Computed values

crystal, symmetry, functional, maximum n⁷p²/(ρv) for Brillouin scattering [10⁻⁹ m² s/kg], pressure dependence of the mean index of refraction d⟨n⟩/dP [10⁻³ per GPa], stress-optical constant C_max [per TPa], max. AOFM for longitudinal acoustic waves [10⁻¹⁵ s³/kg]
SrGeSeS, "P21, monoclinic", r²SCAN+rVV10, 23775, 68.87, 81.54, 615.51
Pb2GeCl6, P212121, r²SCAN+rVV10, 1020, 46.14, 24.69, 96.93
CdTi2O5, "Cmcm, orthorhombic", r²SCAN+rVV10, 76.2, -0.42, 7.2, 0.66
Cs2MoS4, "Pnma, orthorhombic", r²SCAN+rVV10, 1214.3, 69.85, 45.29, 163.8
antifluorite Rb2O, Fm-3m, r²SCAN+rVV10, 15.3, 6.05, 47.4, 10.05
Hg2P3Cl, "C2/c, monoclinic", r²SCAN+rVV10, 788.4, 11.06, 49, 116.99
Na2Cd2TeO6, "C2/m, monoclinic", r²SCAN+rVV10, 67.0, 3.79, 7.44, 3.51
CaHgCl4, Pc, r²SCAN+rVV10, 324, 12.95, 31.66, 14.69